Calculated properties

Task: estimate the HSE06 hybrid DFT result for SrHg4Ge3 (P4/mmm).
Answer: elastic modulus C33 69.29 GPa, elastic modulus C44 21.68 GPa and Poisson's ratio (Voigt–Reuss–Hill average) 0.362